DFT results

clean C54-TiSi₂(001), inhibitor layer of trimethoxy(propyl)silane (bound by Si(nPr)(OMe)3 → SiC5H13O2* + CH3O*), 1.57 nm² cell; rev-vdW-DF2//r²SCAN+rVV10 (remark: r2SCAN+rVV10 missed its lab check on layers' densities and losses; sensitive to the site; the slab has a lower form); saturation density of molecules, until sites are exhausted or further molecules bind over 0.5 eV more weakly than the first 1.3 molecules per nm²
monoclinic HfO2 (P21/c), interstitial Rh, net spin 0 μB at charge +3 and 1 μB at charge +2; HISS (remark: a lower electronic state was found; an unsure charge correction; such values missed their lab check); emission FWHM at 0 K for electron capture in charge state +3 0.70 eV
diamond-cubic germanium (No. 227), Cr on a lattice site (CrGe), net spin 3 μB at charge -1 and 4 μB at charge -2; DD-r²SCAN (remark: one charge would lose its carrier to a band; this level is far from its measurements; such values missed their lab check); Franck–Condon energy EFC in final charge state -1, from the ground-state geometry of initial charge state -2 0.10 eV; Huang–Rhys factor S for relaxation in charge state -1 from the geometry of charge state -2 8.9; effective harmonic phonon energy of the q = -1 potential energy curve in the -1/-2 configuration coordinate diagram 11 meV; Franck–Condon energy EFC in final charge state -2, from the ground-state geometry of initial charge state -1 0.08 eV; Huang–Rhys factor S for relaxation in charge state -2 from the geometry of charge state -1 9.2; effective harmonic phonon energy of the q = -2 potential energy curve in the -1/-2 configuration coordinate diagram 9 meV
m-ZrO₂ (001) slab in vacuum (P21/c, 6 cation layers), with 4 H2O taken up on each face per 27 Å² cell; r²SCAN on r²SCAN+rVV10 geometries (remark: not checked against measurements); ΔE vs. bulk m-phase (P21/c) and free H₂O at 0 K -263.8 meV per cation
gas-phase dissociative electron attachment e⁻ + P(OMe) → P + OCH3⁻; CCSD(T)//ωB97X-D3(BJ) (remark: not checked against measurements); thermochemical threshold at 0 K 1.66 eV
clean Cu(111), surface Cu atom (bonded to 9 Cu, and to Hf of the adsorbate; 0.1 Å below the adsorbate-free surface's top heavy atom; one of 2 alike) beside intact adsorbed HfF4, coverage 1.14 per nm²; PBEsol ΔSCF on r²SCAN+rVV10 geometries (remark: its lab check passed, but had no case like this); binding energy Eb of the copper 2p3/2 level with respect to the Fermi energy after calibration to one experimental line 932.79 eV; copper 2p3/2 core-electron binding energy shift (ΔCEBE) from the same level in the substrate -0.03 eV
sapphire (aluminum(III) oxide), H–F complex (Hᵢ–F_O), charge -1, spin 1/2, about C1 symmetry, nucleus: F with 2 Al at 1.82 to 1.95 Å and 1 H at 2.00 Å, part of the defect, 2.87 Å from the atom with the most spin; HSE06 (remark: this charge is never the stable one; in a test radical the isotropic part was over 25% off the all-electron value); smallest-magnitude principal value of the ¹⁹F hyperfine tensor 237 MHz; principal value of A(¹⁹F) with the second-largest magnitude 243 MHz; largest-magnitude ¹⁹F HFC tensor principal component 504 MHz; core spin-polarization component of the ¹⁹F isotropic HFCC -53.3 MHz
211 MAX phase Ta₂AlC; r²SCAN with spin–orbit coupling + Boltzmann transport (remark: the same calculation in r2SCAN missed its lab check); a-axis electron mean free path at 295 K, ρλ/ρph 8.54 nm; phonon-limited electron mean free path at 295 K along the c axis, calculated as ρλ divided by the phonon-limited resistivity 6.40 nm; current-weighted electron MFP along a at 295 K 9.67 nm; current-weighted electron mean free path along the c axis at 295 K 7.38 nm
O-precovered Ru(0001) (0.25 ML, hcp sites, 2×2), surface Ru atom (bonded to 9 Ru, and to O of the adsorbate; 1.2 Å below the adsorbate-free surface's top heavy atom) beside intact adsorbed acetone, coverage 0.99 per nm²; RPBE ΔSCF on r²SCAN+rVV10 geometries; binding energy Eb of the ruthenium 3d5/2 level with respect to the Fermi energy after calibration to one experimental line 279.77 eV; ruthenium 3d5/2 core-electron binding energy shift (ΔCEBE) from the same level in the substrate -0.22 eV
CuAl (No. 12), Si-on-Cu substitution (SiCu), the 4i Cu site whose nearest neighbor is Al at 2.49 Å, cell with β = 125°; r2SCAN; point-defect relaxation volume from a 240-site supercell calculation 3.7 Å3; separation between the defect atom and its nearest Cu neighbour 2.44 Å; off-center displacement of the Si defect atom 0.11 Å; net atomic charge of the Si defect atom from Bader analysis -1.56 e
methyl-terminated amorphous SiO₂ with residual OH (2.8 Si-CH₃ and 1.4 OH per nm²), a model of SiOCH, TiCl4 adsorbed, 1.45 nm² cell; transition-state theory on rev-vdW-DF2//r²SCAN+rVV10 (remark: not checked against measurements; one patch of a glass that a learned potential made; the slab may have a lower form); log10 of the rate constant for non-dissociative desorption in s⁻¹ at 150 °C 12.9
4-layer WS₂ slab with the stacking sequence AbA CaC BcB CbC, sites lettered from the bottom, anions in capitals; r²SCAN+rVV10 (remark: not checked against measurements); zone-center VBM energy with the top-side vacuum level set to zero -5.309 eV; fraction of the VBM probability density in layer 1 from the bottom 18 %; fraction of the VBM probability density in layer 2 from the bottom 47 %; fraction of the VBM probability density in layer 3 from the bottom 29 %; fraction of the VBM probability density in layer 4 from the bottom 6 %; conduction band edge Ec at 0.53 of the Γ–K distance from the zone center, relative to the vacuum level on the upper side -4.029 eV
Rh₃In₂S₂ (No. 166), r2SCAN structure; r²SCAN with spin–orbit coupling + Boltzmann transport with a constant relaxation time (remark: the same calculation in r2SCAN missed its lab check on Hall coefficients for a constant mean free path); weak-field ordinary Hall coefficient at 295 K with the magnetic field along the a axis 6.39 ×10⁻¹⁰ m³/C; ordinary weak-field Hall coefficient at 295 K with the field along the c axis (negative for electron-like carriers) 9.41 ×10⁻¹⁰ m³/C; directional mean of the ordinary Hall coefficient for ωcτ ≪ 1 at 295 K (RH < 0 for electrons) 7.40 ×10⁻¹⁰ m³/C
the reaction Hf(NH2)I4* → Hf(NH)I4* + H* on Hf/N-terminated HfN(100); optB88-vdW//rev-vdW-DF2 (remark: the same calculation in rev-vdW-DF2 missed its lab check; the program warned about an electronic state); activation energy from the adsorbed reactant 1.35 eV
gaseous IO, name: iodine monoxide; binary-encounter-Bethe (BEB) theory on Hartree-Fock orbitals with an ωB97M-V threshold (remark: not checked against measurements); peak total electron-impact ionisation cross-section 5.92 Å²; electron energy E_max at peak ionization cross section 68 eV
O vacancy holding one H in amorphous In-Ga oxide (In:Ga = 1:5), mean over sites; DD-PBE0 (remark: a learned potential made the glass; not checked against measurements); ΔE per H for filling the vacancy from H₂(g), q = 0 (empty) → +1 (filled), EF = E_CBM (negative = favorable) 0.44 eV; ΔE per H for filling the vacancy from H₂(g), q = +2 (empty) → +1 (filled), EF = E_CBM (negative = favorable) -1.45 eV